DFT results

[HSE06] interstitial H near the interface of Si3N4 on the polar faces of GaN, 2.5 Å into the amorphous Si3N4 from interface 2, the N face, (000-1), of GaN against Si3N4, bonded to 1 N at charge +1, bonded to 1 Si at charge -1 (remark: one site in one model; one charge is only metastable; the H stays a proton, with its electrons on the stack's own atoms; this method missed its lab check; includes rebonding): vertical trap level above EV of GaN, charge state 0 → +1 = 1.74 eV, Franck-Condon shift in the final state of the 0 → +1 charge transition = 2.37 eV, mass-weighted distortion ΔQ (+1/0) = 5.8 amu^½ Å